Formula & Symmetry & Case & Functional & Remark & Result \\
\hline
amorphous Ga-Zn-O with Ga:Zn = 1:1 & - & Zn atom (bonded to 4 O; 3.65 Å from the defect) (the lower in shift of 2 such) at interstitial H (charge +1; as a hydroxyl; nearest metals Ga at 2.4 Å, Zn at 2.4 Å, Ga at 3.0 Å, Zn at 3.1 Å and Zn at 3.5 Å) & r2SCAN meta-GGA & not checked against measurements; a learned potential made the glass; without the cell's charged background, about 0.2 eV higher per unit of positive charge; with the core hole its sign may differ & initial-state Zn 1s binding energy relative to the average for zinc in the defect-free film -0.41 eV; Zn 1s binding energy shift in the initial-state approximation, relative to the same atom without the defect 0.05 eV \\
(Sc,Mo)-codoped HfO$_{2}$ in the non-polar Pbcn phase, with Sc on 12.5% and Mo on 6.25% of cation sites & - & stress-free, one quasi-random Hf26Sc4Mo2O64 cell & HSE06 on r2SCAN+rVV10 geometries & not checked against measurements & highest occupied electronic level measured from that of the polar Pca2_1 structure, with energies lined up at the anions -0.31 eV; conduction band minimum relative to that of the polar Pca21 phase (aligned at the anions) 0.22 eV \\
tetragonal hafnium(IV) silicate & I4$_{1}$/amd, #141 & Ni$_{\mathrm{Hf}}$ defect, charge -2, spin 1, about C2v symmetry, nucleus: Si with 4 O at 1.61 to 1.63 Å, 2.71 Å from the atom with the most spin & HSE06 hybrid DFT & the isotropic part lacks core polarization & ²⁹Si isotropic hyperfine coupling constant 1.79 MHz; b(²⁹Si) (A∥ = a + 2b) -0.67 MHz \\
H2 adsorbed on fluorinated bixbyite Y2O3(111), with 3.1 bridging F per nm² & - & coverage 0.52 per nm², intact & r2SCAN+rVV10 & - & shortest bond length between an H atom of the adsorbate and an Y atom of the surface 2.67 Å; largest adsorption-induced change in H-H bond length 0.009 Å \\
N-segregated Cu(111)/wz-AlN(0001) coincidence interface, Al-terminated & - & one solute atom per 0.72 nm², matched at 13:9 surface cells, rotated by 13.9°, AlN strained by -2.2% and -2.2% & DFT (PBEsol) & the same calculation in r2SCAN missed its lab check; an idealized interface, with no sites tried inside the AlN; the conductor would break within itself first; includes a transfer of charge that parted faces wouldn't have & ΔW$_{sep}$ per solute atom (Rice-Wang), solute on the AlN fracture surface, negative for embrittlement -2.23 eV \\
clean Mo(110) & - & band of the C-H stretch of CH3 bonded to Al and Mo (the higher in wavenumber of 2 such; one mode per cell) at the reacting site after the step AlHMe2 → AlMe2* + H*, 1.1 nm² cell & r2SCAN+rVV10 & the product may have lower forms & mean bond length ⟨r⟩ of the stretching bonds 1.096 Å; Cartesian spring constant between the bonded atoms along the internuclear axis 29.9 eV/Å² \\
F on N's site with added H near the interface of Si3N4 on the polar faces of GaN & - & 3.2 Å into the GaN from interface 1, the Ga face, (0001), of GaN against Si3N4 & TASK & one site in one model; shallow levels aren't counted; its depth differs with its charge & charge state with minimum formation energy at the GaN VBM 3 e; stable charge state at the CBM of GaN 1 e \\
formation of Ta(NH$_{2}$)(HI)* from Ta(NH$_{3}$)I* on the N-terminated (10-11) facet of ε-phase TaN & - & - & harmonic transition-state theory on rev-vdW-DF2 & this method missed its lab check on barriers; the path's real top is probably higher; only an estimate, as no saddle converged & 200 °C forward rate constant, log10(k/s⁻¹) -3.8; 300 °C forward rate constant, log10(k/s⁻¹) -1.0; 400 °C forward rate constant, log10(k/s⁻¹) 1.1; log10 of the reverse rate constant in s⁻¹ at 300 °C 9.2 \\
hexagonal carborundum & P6$_{3}$mc, #186 & In substituting for Si at an a-type threading edge dislocation (TED), 4H polytype, Burgers vector 1/3⟨11-20⟩, line along [0001], glide plane (1-100), lowest core structure found, one defect per 10.1 Å of line & r2SCAN meta-GGA & this method missed its lab check in Si; may not be converged with the cell's size; a better reconstructed core would probably bind less & binding energy to the dislocation in charge state -1 (positive = attractive) 3.09 eV; binding energy to the dislocation in charge state 0 (positive = attractive) 3.92 eV \\
m-zirconium(IV) oxide & - & Cr$_{\mathrm{Zr}}$ defect, charge -2, spin 2, about C1 symmetry, nucleus: O with 3 Zr at 2.06 to 2.18 Å, 2.8 Å from the atom with the most spin & DD-PBE0 on HSE06 geometries & - & isotropic hyperfine parameter a for ¹⁷O -3.75 MHz; ¹⁷O anisotropic HFCC A$_{aniso}$ (A∥ = A$_{iso}$ + 2A_aniso) -0.85 MHz; ¹⁷O quadrupolar coupling constant C$_{Q}$ 0.79 MHz; N↑ − N↓ in the atom's Voronoi cell 0.024 electrons \\
N(SiH3)3 on a clean Pd(111) surface & - & coverage 0.95 per nm², reacted: split into Si3NH6 (on Pd) and 3 × H (on Pd), 3 Si-H bonds opened & r2SCAN+rVV10 & - & Bader charge of the adsorbate, summed over its original atoms 1.38 e; work function change upon adsorption -0.44 eV \\
c-elemental silicon & - & Au$_{\mathrm{Si}}$–Na$_{\mathrm{i}}$ center, charge +1, spin 1/2, about Cs symmetry, nucleus: Na with 9 Si at 2.52 to 2.84 Å and 1 Au at 2.68 Å, part of the defect, 4.47 Å from the atom with the most spin & PBEsol on HSE06 geometries & the ground state is unsure; the isotropic part lacks core polarization & ²³Na isotropic hyperfine coupling constant 0.36 MHz; axial component (A∥ − A$_{iso}$)/2 of the sodium-23 hyperfine tensor 0.32 MHz \\
bare zinc-blende ZnS(110) & - & C atom (bonded to O and 2 C; one of 2 alike) of intact adsorbed acetylacetone (enol), coverage 0.82 per nm² & r2SCAN ΔSCF on r2SCAN+rVV10 geometries & not checked against measurements; less sure, as electrons probably drifted into a level that the hole pulls down & core-level C 1s binding-energy shift relative to C bonded to O and 2 C in gaseous Hacac, C-O 1.25 Å, C-C 1.43 to 1.50 Å 0.08 eV; final-state (screening) part of the C 1s shift (relative to C bonded to O and 2 C in gaseous Hacac, C-O 1.25 Å, C-C 1.43 to 1.50 Å) -1.70 eV \\
SiH$_{3}$Br adsorbed on the (110) facet of tetragonal-phase MoSi$_{2}$ terminated by molybdenum and silicon & - & - & optB88-vdW//rev-vdW-DF2 & the same calculation in rev-vdW-DF2 missed its lab check & energy of adsorption (negative = exothermic) -1.70 eV; formation energy E$_{f}$ with respect to gaseous SiH$_{4}$, HBr and H$_{2}$ -2.46 eV \\
amorphous In-Zn-O with In:Zn = 1:5 & - & O atom (of a hydroxyl; neighbours Zn at 1.94 Å (which has 4 O), In at 2.02 Å (4 O); H at 1.025 Å; 1.02 Å from the defect) at an O vacancy holding two H (charge +2; as one H on metal and a hydroxyl; the missing O was bonded to 2 In and 2 Zn; nearest metals Zn at 1.9 Å, Zn at 1.9 Å, In at 2.6 Å, In at 2.9 Å and Zn at 3.3 Å) & LAK on r2SCAN geometries & such values missed their lab check; a learned potential made the glass & NQCC C_Q for ¹⁷O 6.80 MHz; EFG asymmetry parameter η 0.26 \\
a Si dangling bond (backed by two O and one Si) near the interface of SiO2 on Si(001) (model 2) & - & 0.9 Å into the amorphous SiO2 from interface 1, total charge 0, reaction: Si-F → bare Si + F in a nearby bond & r2SCAN meta-GGA & one path at one site in one model; a route with other bond changes is lower; more than one step, with one saddle converged; not checked against measurements & E$_{a}$ (forward) 3.12 eV \\